Computed values

At the PET-OMat-S (machine-learned potential) level, Cu6S2HCl (C2) shows a ΔHf of -0.13 eV/atom.
At the PET-MAD-S 1.6 (machine-learned potential) level, WMo3SeTe7 (Pm) (remark: doubtful: it includes the strain energy of another functional's geometry) shows a ΔHf of -0.28 eV/atom.
At the MACE-MPA-0 (machine-learned potential) level, NaAlSTe (Pmm2) shows a ΔHf of -0.87 eV/atom.
At the DFT-PBEsol level, TiWO5 (Pm) (remark: doubtful: it relaxed to a cell whose proportions differ from the given one's by over 8%) shows a ΔHf of -2.51 eV/atom.
According to DFT-PBE, Ge3N4 (I-43d) (remark: doubtful) has a ΔHf of 0.07 eV/atom. When Ge3N4 (phase not stated) is measured, the formation enthalpy is -61.9 kJ/mol (298 K).
At the DFT-r2SCAN level, Ta2HfW2C5 (C2/m) shows a ΔHf of -0.47 eV/atom.
According to DFT-r2SCAN, HgMgSe2 (R3m) has a ΔHf of -0.84 eV/atom.
At the r2SCAN+SOC level, RbBiTe2 (P6_3/mmc) shows a ΔHf of -0.66 eV/atom.
According to DFT-r2SCAN, Sc2Ru3Cu3C2 (P-4m2) has a ΔHf of -0.12 eV/atom.
According to DFT-PBE, Be3ZnO4 (Amm2) has a ΔHf of -2.29 eV/atom.
According to DFT (LDA), Ba2BiTaO6 (C2/m) (remark: doubtful: it includes the strain energy of another functional's geometry) has a ΔHf of -2.91 eV/atom.
At the DFT-r2SCAN level, B2 ZnAu (Pm-3m) shows a ΔHf of -0.22 eV/atom. Experiment gives it a formation enthalpy of -46.1 kJ/mol (298 K).
According to DFT-PBEsol, Ca6CP2Te (P4/mmm) has a ΔHf of -0.36 eV/atom.
According to rev-vdW-DF2, Sn3MoSe6Te2 (Pm) has a ΔHf of -0.22 eV/atom.
According to DFT-PBEsol, Ni2CuAl2 (P3m1) has a ΔHf of -0.38 eV/atom.
According to vdW-DF-cx, Au3Cu5Sb8 (P-3m1) has a ΔHf of 0.09 eV/atom.